Formula & System & Theory & Remark & E(initial) − E(neutral DB) − E(H$_2$, gas) − E(hole at Si$_{0.75}$Ge$_{0.25}$ VBM) [eV] \\
\hline
Ge dangling bond backed by two Si and one Ge near the interface of SiO$_2$ on relaxed Si$_{0.75}$Ge$_{0.25}$(001) & 1.4 Å into the Si0.75Ge0.25 from interface 1, total charge +1, reaction: Ge-H + H on an anion → bare Ge + H2 & HISS & one path at one site in one model; the reactants have a lower arrangement; the same calculation in HSE06 missed its lab check & 0.03 \\